formula	symmetry	system	method	remark	result
ordered Hg₀.₂Zn₀.₈S	I-4, #82	-	r2SCAN	-	lattice parameter along the a axis 8.670 Å; c-axis length 5.501 Å; ρ 4.999 g/cm³; mean nearest-neighbor separation 2.357 Å; minimum first-shell distance around Zn 2.334 Å; longest Zn–neighbour distance in the first coordination sphere 2.346 Å
MgCuAl	Imma	at 10 GPa	r2SCAN	-	lattice parameter along the a axis 4.965 Å; b 5.045 Å; c-axis length 6.807 Å; ρ 4.473 g/cm³; mean nearest-neighbor separation 2.571 Å; minimum first-shell distance around Al 2.455 Å
Sr₂SnO₂SeS	Cm, #8	(100) in-plane biaxial strain of +0.5%	r2SCAN	-	lattice parameter along the a axis 12.14 Å; b 3.911 Å; c-axis length 7.207 Å; ρ 4.959 g/cm³; mean nearest-neighbor separation 2.323 Å; minimum first-shell distance around Sn 1.982 Å
Co₅Al₄Ge	P4/mmm, #123	-	r2SCAN	-	lattice parameter along the a axis 2.849 Å; c-axis length 14.10 Å; ρ 6.893 g/cm³; mean nearest-neighbor separation 2.447 Å; minimum first-shell distance around Co 2.436 Å; longest Co–neighbour distance in the first coordination sphere 2.875 Å
ordered AlSb₀.₆As₀.₄	Cm, #8	(001) in-plane biaxial strain of +2.25%	HSE06	-	lattice parameter along the a axis 14.30 Å; b 4.320 Å; c-axis length 10.34 Å; ρ 3.946 g/cm³; mean nearest-neighbor separation 2.568 Å; minimum first-shell distance around Al 2.481 Å
ZrCrN	P4/nmm, #129	-	r2SCAN	-	lattice parameter along the a axis 3.144 Å; c-axis length 7.375 Å; ρ 7.165 g/cm³; mean nearest-neighbor separation 2.114 Å
In2ZrF6	P-3m1	-3.6% biaxial strain in the (0001) plane	r2SCAN+rVV10	-	lattice parameter along the a axis 5.878 Å; c-axis length 5.075 Å; ρ 4.755 g/cm³; mean nearest-neighbor separation 2.118 Å; minimum first-shell distance around In 2.478 Å; longest In–neighbour distance in the first coordination sphere 2.478 Å
NaLi₂AgI₄	I-42m, #121	-1.5% [110] uniaxial strain	r2SCAN	-	lattice parameter along the a axis 6.577 Å; c-axis length 13.35 Å; ρ 3.752 g/cm³; mean nearest-neighbor separation 2.826 Å; minimum first-shell distance around Na 3.032 Å; longest Na–neighbour distance in the first coordination sphere 3.032 Å
NiAlGe	F-43m	at 4 GPa	r2SCAN	-	lattice parameter along the a axis 5.539 Å; ρ 6.187 g/cm³; mean nearest-neighbor separation 2.399 Å; minimum first-shell distance around Al 2.399 Å; longest Al–neighbour distance in the first coordination sphere 2.399 Å; volume change -2.716 %
InGaN2	R-3m	at 1.5 GPa	r2SCAN	-	lattice parameter along the a axis 3.136 Å; c-axis length 15.44 Å; ρ 8.053 g/cm³; mean nearest-neighbor separation 2.188 Å; minimum first-shell distance around In 2.293 Å; longest In–neighbour distance in the first coordination sphere 2.293 Å
AuGeBi	P3m1	-	PBEsol	-	lattice parameter along the a axis 4.101 Å; c-axis length 4.771 Å; ρ 11.44 g/cm³; mean nearest-neighbor separation 2.681 Å
Ca₂AuCuP₂	P-6m2, #187	-	r2SCAN	-	lattice parameter along the a axis 4.150 Å; c-axis length 7.920 Å; ρ 5.659 g/cm³; mean nearest-neighbor separation 2.626 Å; minimum first-shell distance around P 2.396 Å; longest P–neighbour distance in the first coordination sphere 2.396 Å
NaLaTe₂	R-3m, #166	-	r2SCAN	-	lattice parameter along the a axis 4.644 Å; c-axis length 22.43 Å; ρ 4.958 g/cm³; mean nearest-neighbor separation 3.254 Å
InGaAlVAs₄	Pm, #6	+0.8% [100] uniaxial strain	r2SCAN	-	lattice parameter along the a axis 7.084 Å; b 4.093 Å; c-axis length 7.136 Å; ρ 4.774 g/cm³; mean nearest-neighbor separation 2.485 Å; minimum first-shell distance around As 2.447 Å
BaCrNiAs₂	I-4m2, #119	at 8 GPa	r2SCAN	doubtful	lattice parameter along the a axis 3.878 Å; c-axis length 12.71 Å; ρ 6.917 g/cm³; mean nearest-neighbor separation 2.555 Å; minimum first-shell distance around Ni 2.373 Å; longest Ni–neighbour distance in the first coordination sphere 2.373 Å
ordered Sn₀.₄Ge₀.₆S₀.₄Te₀.₆	Cm, #8	+1% [100] uniaxial strain	HSE06	-	lattice parameter along the a axis 7.784 Å; b 4.139 Å; c-axis length 16.89 Å; ρ 5.534 g/cm³; mean nearest-neighbor separation 2.670 Å; minimum first-shell distance around Ge 2.441 Å